Simulation summary

When defect complex of an oxygen vacancy and an added hydrogen atom near the a-Hf0.5Zr0.5O2/a-SiO2 heterointerface (0.3 Å into the a-Hf0.5Zr0.5O2 from interface 1) is calculated with HISS (remark: one site in one model; a metastable level in HSE06; includes a wider rearrangement of the stack; its depth differs with its charge; the same calculation in HSE06 missed its lab check), the E_t − E_v (0/-1), a-Hf0.5Zr0.5O2 is 4.03 eV.